r²SCAN predicts that tetragonal LaCePd₆ intermetallic (P4/mmm, #123) has a states at the Fermi level per eV per atom of its element (La 5d) of 0.27, a states at the Fermi level per eV per atom of its element (La 4f) of 0.029, a states at the Fermi level per eV per atom of its element (Ce 5d) of 0.25, a states at the Fermi level per eV per atom of its element (Ce 4f) of 2.67 and a states at the Fermi level per eV per atom of its element (Pd 4d) of 0.040.
HSE06 predicts that tetragonal CdAcSbO (P4/nmm, #129) has a calculated least direct gap of 1.23 eV, a calculated band gap with spin-orbit coupling of 0.95 eV and a calculated least direct gap with spin-orbit coupling of 0.95 eV.